| compound | symmetry | system | theory | remark | result |
|---|---|---|---|---|---|
| monoclinic HfO2 | P21/c | Mg on Hf's site next to Nb on Hf's site, in its lowest form at each charge | DFT (r2SCAN) | the pair may not be bound; the supercell may bias an open shell's anisotropy; not checked against measurements | slope of the formation energy with tensile biaxial strain in the (001) plane (charge -3, Fermi level at the valence band top) -106 meV/%; slope of the formation energy with tensile strain under uniaxial stress along [100] (charge -3, Fermi level at the valence band top) -149 meV/% |
| monoclinic ZrO2 | - | carbon atom occupying an oxygen lattice site adjacent to a magnesium atom occupying a zirconium lattice site, lowest-energy structure taken separately for each charge | DFT (r2SCAN) | the supercell may bias an open shell's anisotropy; not checked against measurements | slope of the formation energy with tensile biaxial strain in the (001) plane (charge 0) 1 meV/%; slope of the formation energy with tensile strain under uniaxial stress along [100] (charge 0) -74 meV/% |